DFT results

In₂PTe [P4/mmm]; WC (remark: doubtful: it includes the strain energy of another functional's geometry); energy relative to the composition-weighted average of InTe and InP in their Fm-3m forms: 116.1 meV/atom